Crystal, Space group, Case, Theory, Remark, Result
CaY6Au, P-6m2, -, GGA-PBE, -, mean density of states in a window of roughly ±0.2 eV centred on EF 1.886 states/eV per atom
orthorhombic CoAgInSb, Pmn2_1, -, GGA-PBEsol, -, mean density of states in a window of roughly ±0.2 eV centred on EF 0.617 states/eV per atom; spin polarisation of the electronic states near the Fermi level -18.91 %; highest spin moment of any atom 0.551 Bohr magnetons
Au, Fm-3m, -, revPBE, -, mean density of states in a window of roughly ±0.2 eV centred on EF 0.286 states/eV per atom; Fermi-surface average of vF 13.61 10⁵ m/s
purple plague (AuAl2), -, -, r²SCAN, -, mean density of states in a window of roughly ±0.2 eV centred on EF 0.294 states/eV per atom; Fermi-surface average of vF 11.26 10⁵ m/s; shear modulus (VRH average) 45.53 GPa; polycrystalline Young's modulus (Hill) 121.2 GPa; second-order elastic constant C11 162.0 GPa; second-order elastic constant C12 98.22 GPa
CaCdSn2, P4/mmm, "+2.4% biaxial strain in the (001) plane, other dimensions held", GGA-PBE, -, mean density of states in a window of roughly ±0.2 eV centred on EF 0.425 states/eV per atom; half-trace of the in-plane stress tensor (compression negative) 2.092 GPa
Ti4ZnGaC2, P-6m2, -, vdW-DF2, -, mean density of states in a window of roughly ±0.2 eV centred on EF 0.643 states/eV per atom
hexagonal CdSe, P6_3/mmc, -, GGA-PBEsol, -, mean density of states in a window of roughly ±0.2 eV centred on EF 0.025 states/eV per atom; energy difference ΔE with respect to the wurtzite phase 122.2 meV/atom
orthorhombic SnAl2, Immm, +1.6% biaxial strain in the (010) plane, GGA-PBE, -, mean density of states in a window of roughly ±0.2 eV centred on EF 0.470 states/eV per atom; Fermi-surface average of vF 13.67 10⁵ m/s; half-trace of the in-plane stress tensor (compression negative) 1.225 GPa
NiAs-type PtSn, P6_3/mmc, "-3% uniaxial strain along [11-20], other dimensions held", GGA-PBEsol, -, mean density of states in a window of roughly ±0.2 eV centred on EF 0.354 states/eV per atom; Fermi-surface average of vF 9.844 10⁵ m/s; energy difference ΔE with respect to the unstrained lattice 10.72 meV/atom; axial stress under uniaxial loading (tensile positive) -5.880 GPa
cubic LiCrRu2, Fm-3m, -0.5% biaxial strain in the (001) plane, WC, -, mean density of states in a window of roughly ±0.2 eV centred on EF 0.813 states/eV per atom; Fermi-surface average of vF 3.474 10⁵ m/s
hexagonal Rb4CuAsBr3, P-6m2, -, GGA-PBE, -, mean density of states in a window of roughly ±0.2 eV centred on EF 0.251 states/eV per atom
trigonal PtSTe, P3m1, at 0.5 GPa, optB88-vdW, -, mean density of states in a window of roughly ±0.2 eV centred on EF 0.262 states/eV per atom; Fermi-surface average of vF 4.583 10⁵ m/s
trigonal Sn2Ge5Si, P3m1, -, GGA-PBEsol, -, mean density of states in a window of roughly ±0.2 eV centred on EF 0.124 states/eV per atom
Hg5Al3, C2, -, DFT-LDA, doubtful, mean density of states in a window of roughly ±0.2 eV centred on EF 0.329 states/eV per atom
rhombohedral AuAg3In, R3m, +0.75% biaxial strain in the (0001) plane, rSCAN, doubtful, mean density of states in a window of roughly ±0.2 eV centred on EF 0.313 states/eV per atom
orthorhombic Li3SbAs2Cl2, Fmm2, at 3 GPa, revPBE, -, mean density of states in a window of roughly ±0.2 eV centred on EF 0.147 states/eV per atom
rock-salt SnAs, -, -, BLYP, -, mean density of states in a window of roughly ±0.2 eV centred on EF 0.389 states/eV per atom; Fermi-surface average of vF 12.76 10⁵ m/s
NiPd, P-6m2, -, GGA-PBEsol, -, mean density of states in a window of roughly ±0.2 eV centred on EF 1.947 states/eV per atom; spin polarisation of the electronic states near the Fermi level -82.10 %; shear modulus (VRH average) 64.41 GPa; polycrystalline Young's modulus (Hill) 175.0 GPa; second-order elastic constant C11 298.9 GPa; second-order elastic constant C12 161.7 GPa
monoclinic Ga2AlSb3, C2/m, "+2% biaxial strain in the (001) plane, other dimensions held", r2SCAN+D4, -, mean density of states in a window of roughly ±0.2 eV centred on EF 0.338 states/eV per atom
CrGe2S3, Immm, -, r2SCAN+rVV10, -, mean density of states in a window of roughly ±0.2 eV centred on EF 0.247 states/eV per atom; spin polarisation of the electronic states near the Fermi level 99.82 %; highest spin moment of any atom 3.726 Bohr magnetons
Cd2STe, P4/mmm, -, r²SCAN, -, mean density of states in a window of roughly ±0.2 eV centred on EF 0.135 states/eV per atom
tetragonal CuCoAl2, I4/mmm, -, GGA-PBEsol, -, mean density of states in a window of roughly ±0.2 eV centred on EF 0.481 states/eV per atom
orthorhombic NbTaSi2, Pmm2, -, AM05, -, mean density of states in a window of roughly ±0.2 eV centred on EF 0.374 states/eV per atom; Fermi-surface average of vF 6.437 10⁵ m/s
trigonal Ag2Al3, P-3m1, -4.5% uniaxial strain along [0001], DFT-LDA, -, mean density of states in a window of roughly ±0.2 eV centred on EF 0.342 states/eV per atom
C15 TaCo2, Fd-3m, -, GGA-PBEsol, -, mean density of states in a window of roughly ±0.2 eV centred on EF 1.431 states/eV per atom; spin polarisation of the electronic states near the Fermi level -22.77 %; highest spin moment of any atom 0.373 Bohr magnetons
ZrNiAuIn, P4mm, -, DFT-LDA, -, mean density of states in a window of roughly ±0.2 eV centred on EF 0.444 states/eV per atom; Fermi-surface average of vF 5.386 10⁵ m/s
orthorhombic HfZr2CN2, Immm, -, GGA-PBE, -, mean density of states in a window of roughly ±0.2 eV centred on EF 0.273 states/eV per atom
orthorhombic HfNiSi2, Pmma, at 12 GPa, optB88-vdW, -, mean density of states in a window of roughly ±0.2 eV centred on EF 0.477 states/eV per atom
Pd, -, -, PW91, -, mean density of states in a window of roughly ±0.2 eV centred on EF 2.095 states/eV per atom; Fermi-surface average of vF 2.970 10⁵ m/s
monoclinic Ta2NbW2C5, C2/m, -, WC, -, mean density of states in a window of roughly ±0.2 eV centred on EF 0.406 states/eV per atom
hexagonal NiSb, -, -, DFT-LDA, -, mean density of states in a window of roughly ±0.2 eV centred on EF 0.479 states/eV per atom; Fermi-surface average of vF 6.421 10⁵ m/s
hexagonal MoVTe4, P-6m2, -, rev-vdW-DF2, -, mean density of states in a window of roughly ±0.2 eV centred on EF 0.301 states/eV per atom; spin polarisation of the electronic states near the Fermi level -24.96 %; highest spin moment of any atom 0.858 Bohr magnetons